DFT results

Q: What does r2SCAN+SOC give for Ir8Cu(1 0 0) surface (I4/mmm) (thickness t = 8.1 Å)?
A: The vacuum work function is 4.87 eV.

Task: estimate the rVV10 result for an isolated sheet of Ti2ZrMoTe8 (P2/m) (1 ML) (remark: not the ground state).
Answer: vacuum work function 4.91 eV

Task: estimate the DFT (PBEsol) result for NpCuPO(1 0 0) surface (P4/nmm) (thickness t = 5.6 Å).
Answer: vacuum work function 3.94 eV

Task: estimate the TASK result for a bismuth atom occupying a selenium lattice site (Bi(Se)) (site 1 of 2) in a sheet of Zr3S2Se4 (1 in every 12 substituted) (remark: doubtful).
Answer: vacuum work function 5.40 eV

Q: What does DFT (PBEsol) give for LaBi2Sb2(1 0 0) surface (Cmcm) (thickness t = 4.5 Å)?
A: The vacuum work function is 3.63 eV.

Q: What does rev-vdW-DF2 give for HfSb2(0 1 0) surface (Pnnm) (thickness t = 3.7 Å)?
A: The vacuum work function is 4.19 eV.

Q: What does DFT-LDA give for the (010) surface of Sr2CuGe2 (C2/m) (8.7 Å film)?
A: The vacuum work function is 3.10 eV.

Q: What does DFT (PBEsol) give for the (11-20) surface of InSn2Te3 (P-3m1) (4.4 Å film)?
A: The vacuum work function is 4.12 eV.

Task: estimate the hybrid DFT (HSE06) result for Ni5Ga2Si(1 0 0) surface (I4/mmm) (thickness t = 9.1 Å).
Answer: vacuum work function 4.81 eV

Q: What does optB88-vdW give for a bismuth atom occupying a sulfur lattice site (Bi(S)) (site 3 of 9) in a sheet of Hf3Zr2S9Te (1 in every 18 substituted) (remark: doubtful)?
A: The vacuum work function is 5.34 eV.

Q: What does SCAN+rVV10 give for Mn2Fe3Ni2(1 0 0) surface (C2/m) (thickness t = 4.9 Å) (remark: not the ground state; doubtful)?
A: The vacuum work function is 4.55 eV.

Task: estimate the DFT (PBEsol) result for CoNi3(11-20) surface (R-3m) (thickness t = 6.1 Å).
Answer: vacuum work function 4.62 eV

Task: estimate the DFT (r2SCAN) result for V2MoMn(1 1 0) surface (F-43m) (thickness t = 6.2 Å).
Answer: vacuum work function 4.77 eV

Q: What does vdW-DF2 give for TiRhPtZn(1 0 0) surface (I-4m2) (thickness t = 10.0 Å)?
A: The vacuum work function is 4.88 eV.

Q: What does DFT (PBEsol) give for Au4Sn2Bi3(0 1 0) surface (C2/m) (thickness t = 6.3 Å)?
A: The vacuum work function is 4.29 eV.

Task: estimate the DFT (PBEsol) result for NbPdSi(0 1 0) surface (Pnma) (thickness t = 7.5 Å).
Answer: vacuum work function 4.49 eV